AlBP2 (space group P3m1, #156), biaxial ε∥ = -1%, (0001) plane; PBEsol; calculated Eg: 0.2 eV
LaZnPO (space group P4/nmm, #129), biaxial ε∥ = -1%, (100) plane; HSE06@PBE; calculated Eg: 1.4 eV [lab value: unstrained LaZnPO (P4/nmm): band gap 1.5 eV (approximate)]